Calculated properties

1. coesite (SiO$_2$) [C2/c], Zn substitutional on Si (site 1 of 2), 1 out of 8: DFT-r2SCAN unit-cell edge length a 7.437 angstrom, lattice constant b 12.78 angstrom, c lattice constant 7.457 angstrom, doped-site bond distance d$_{avg}$, averaged over the 4 nearest neighbours 1.883 angstrom, volume change per atom 8.297 %
2. Pt1 S8 Sn1 Ti2 [P3m1], neutral Sn-on-S antisite (site 5 of 8), 36-atom simulation cell: DFT-r2SCAN net magnetic moment of the simulation cell (spin only) 0.000 μB, largest local spin magnetic moment μ$_{spin}$ 0.000 μB